First-principles data

At the r2SCAN+rVV10 level, Rh(001) on CaMoO4(001) (scheelite structure) shows an interfacial distance of 1.70 Å.
According to r2SCAN+rVV10, Pd(111) on GaPO4(01−12) (berlinite structure) has an interfacial distance of 2.01 Å.
At the r2SCAN+rVV10 level, Os(0001) on top of TiO2-terminated SrTiO3(001) shows an interfacial distance of 2.12 Å.
At the r2SCAN+rVV10 level, Pt(111) on top of Ta2O5(100) shows an interfacial distance of 2.13 Å.
At the r2SCAN+rVV10 level, Tl(0001) on top of β-gallia-type Al2O3(100) shows an interfacial distance of 3.17 Å.
At the r2SCAN+rVV10 level, Co(0001) on top of SrO(001) shows an interfacial distance of 2.53 Å.
According to r2SCAN+rVV10, TiN(001) on top of KBr(110) has an interfacial distance of 2.96 Å.
According to r2SCAN+rVV10, Cu(001) on MgF2(110) (rutile structure) has an interfacial distance of 2.03 Å.
At the r2SCAN+rVV10 level, Sb(0001) on top of anatase-type TiO2(101) shows an interfacial distance of 2.55 Å.
According to r2SCAN+rVV10, Pd(111) on top of Hf-terminated SrHfO3(101) has an interfacial distance of 2.16 Å.
At the r2SCAN+rVV10 level, Ag(001) on top of TiO2-terminated BaTiO3(001) shows an interfacial distance of 2.41 Å.
According to r2SCAN+rVV10, W(110) on top of Y2SiO5(001) has an interfacial distance of 2.31 Å.
According to r2SCAN+rVV10, Cr(110) on Ti-ended PbTiO3(100) (tetragonal perovskite structure) has an interfacial distance of 1.43 Å.
According to r2SCAN+rVV10, Ru(0001) on HfO2(101) (tetragonal zirconia structure) has an interfacial distance of 1.59 Å.
According to r2SCAN+rVV10, Ba(110) on Li-ended LiAlO2(101) (γ-LiAlO2 structure) has an interfacial distance of 1.58 Å.
According to r2SCAN+rVV10, Au(111) on HfO2(001) (baddeleyite structure) has an interfacial distance of 2.07 Å.
According to r2SCAN+rVV10, Rh(111) on top of rutile-type GeO2(101) has an interfacial distance of 1.76 Å.
According to r2SCAN+rVV10, Ni(111) on LaAlO3(10−10) (rhombohedral perovskite structure) has an interfacial distance of 1.29 Å.
At the r2SCAN+rVV10 level, Pt3Sn(111) on top of MgO(110) shows an interfacial distance of 2.24 Å.
At the r2SCAN+rVV10 level, Pb(111) on top of ZrSiO4(100) shows an interfacial distance of 2.48 Å.
At the r2SCAN+rVV10 level, Ru(0001) on top of YOF(0001) shows an interfacial distance of 2.34 Å.
At the r2SCAN+rVV10 level, Ni(001) on top of LiF(001) shows an interfacial distance of 2.38 Å.
At the r2SCAN+rVV10 level, Pd(111) on top of KMgF3(110) shows an interfacial distance of 2.19 Å.
At the r2SCAN+rVV10 level, Ru(0001) on top of MgF2(100) shows an interfacial distance of 2.37 Å.
According to r2SCAN+rVV10, Au(111) on top of LaOCl(001) has an interfacial distance of 3.15 Å.
According to r2SCAN+rVV10, Ag(111) on top of Hf-terminated SrHfO3(010) has an interfacial distance of 2.46 Å.
At the r2SCAN+rVV10 level, Ag(111) on top of bixbyite-type In2O3(110) shows an interfacial distance of 2.20 Å.
At the r2SCAN+rVV10 level, NiAl(110) on top of baddeleyite-type ZrO2(111) shows an interfacial distance of 1.67 Å.
At the r2SCAN+rVV10 level, Pd(001) on top of CaSnO3(001) shows an interfacial distance of 1.59 Å.
At the r2SCAN+rVV10 level, Ag(111) on top of SrO-terminated SrTiO3(001) shows an interfacial distance of 2.68 Å.
At the r2SCAN+rVV10 level, Pt(001) on top of AlF3(11−20) shows an interfacial distance of 2.70 Å.
According to r2SCAN+rVV10, Ag(001) on top of rutile-type SiO2(110) has an interfacial distance of 2.15 Å.